* adsorbed HI on clean RuAl(110), coverage 1.00 per nm², intact: rev-vdW-DF2 (remark: the same calculation in r2SCAN+rVV10 missed its lab check; at best metastable, as a reacted form is lower in r2SCAN+rVV10) ΔE_ads (negative means binding) -0.81 eV
* OZn, aluminum-on-zinc substitution, charge +1, no free-carrier scattering, 1e20 defects/cm³: r2SCAN + T-matrix and Boltzmann transport (remark: this method missed its lab check on dopants that give free carriers; the defect's scattering is probably a little low) mean phonon-defect scattering rate τ⁻¹ at a frequency of 1.5 THz 1.3 ns⁻¹, mean phonon-defect scattering rate τ⁻¹ at a frequency of 2 THz 3.6 ns⁻¹, mean phonon-defect scattering rate τ⁻¹ at a frequency of 3 THz 21 ns⁻¹, mean phonon-defect scattering rate τ⁻¹ at a frequency of 4 THz 40 ns⁻¹
* MgSiO3 in the amorphous state, reaction Si-O + NH3 → Si-NH2 + H-O of one molecule with one Si-O bond, at one 1.65 Å bond picked for a low transition state, with the attacked Si bonded to 4 O, and the leaving O to 1 Si and 2 Mg at angles of 93° and 113° to the bond: r2SCAN on r2SCAN+rVV10 geometries (remark: not checked against measurements; a learned potential made the glass; other bonds change too; the search is unsure in glasses with a metal) reactant complex energy with respect to the isolated molecule and the empty glass -0.70 eV
* Mo(100) slab, initially bare, with N surface coverage of 5.1 atoms per square nanometre, reaction NH3(g) → N(surface) + 3/2 H2(g), 0.79 nm² cell: rev-vdW-DF2//r2SCAN+rVV10 (remark: r2SCAN+rVV10 missed its lab check; r2SCAN+rVV10's magnetism here may be an artefact) mean energy change of the reaction on going from zero to this coverage -1.74 eV